First-principles data

Co4Cu (space group I4/m)
functional: MACE-MPA-0 (machine-learned potential)
elastic constant C44: 123.2 GPa
Poisson's ratio (Hill average): 0.289
longitudinal speed of sound in a polycrystal: 5.740 km/s
transverse speed of sound in a polycrystal: 3.125 km/s
elastic Debye temperature: 464.6 K

ordered CdS0.75Se0.25 (space group Pm)
functional: HSE06
density: 4.914 g/cm³
mean distance to the nearest neighbour: 2.562 Å